formula & symmetry & case & method & result & experiment \\
\hline
inverse spinel Zn$_{2}$SnO$_{4}$ & P4$_{1}$22, #91 & (100) surface & r2SCAN+rVV10 & surface formation energy 1.40 J/m^2 & - \\
kesterite Cu2ZnGeS4 & I-4 & gap: G0W0, wavelength: 248, thickness: 500 & G0W0 from r2SCAN & theoretical G0W0 band gap used for the scissor correction of the spectrum 1.47 eV & band gap 1.85 eV (kesterite, direct) \\
SrNb$_{7}$O$_{9}$ & P4/mmm, #123 & - & r²SCAN & electrical resistivity due to phonon scattering at room temperature in the direction of highest conductivity (r²SCAN plus any spin-orbit coupling correction) 31.70 uOhm cm & - \\
KMgP & P4/nmm & - & Boltzmann equation in the hybrid HSE06 & ratio of coherences' conductivity κ$_{C}$ to total lattice thermal conductivity at room temperature (Boltzmann equation, HSE06) 1.95 %; ratio of largest to smallest principal lattice thermal conductivity at room temperature from the phonon Boltzmann equation at the HSE06 level 2.74; phonon thermal conductivity κ$_{ph}$ in the direction where it is lowest, from the Boltzmann equation with HSE06 at room temperature 2.05 W/m·K; mean relative phonon linewidth at room temperature (BTE, HSE06) 1.42 %; κ$_{l}$,avg (HSE06, T = 300 K) 4.42 W/m·K & - \\
GeTa$_{2}$O$_{6}$ & C2/c, #15 & - & HSE & net magnetic moment μ 0.00 Bohr magnetons per atom & - \\
BiIn$_{3}$S$_{6}$ & P2$_{1}$/m, #11 & - & r2SCAN+rVV10 & atomic volume 23.1 Å³/atom & - \\
YTiSbO6 & P312 & - & HSE & theoretical band gap 4.72 eV & - \\
BaCo$_{2}$N$_{2}$ & I4/mcm, #140 & (001) surface & r²SCAN & surface formation energy 0.79 J/m^2 & - \\